At the TASK level, Al3BN4 in Cm shows a calculated direct–fundamental bandgap difference (TASK) of 0.00 eV.